Computed values

Compound & Theory & Remark & Energy per atom to bury the first monolayer beneath the top substrate layer [eV] \\
\hline
pseudomorphic Ru/Pd(100) & RPBE & the same calculation in r2SCAN+rVV10 missed its lab check on wetting; the slab's magnetism may be an artefact & -0.79 \\
pseudomorphic Ag/Pd(110) & r2SCAN+rVV10 & this method missed its lab check on wetting; the slab's magnetism may be an artefact & 0.38 \\
pseudomorphic Co/Ni(111) & RPBE & the same calculation in r2SCAN+rVV10 missed its lab check on wetting & -0.16 \\
pseudomorphic Pd on V(110) & r2SCAN+rVV10 & this method missed its lab check on wetting; the slab's magnetism may be an artefact & 0.91 \\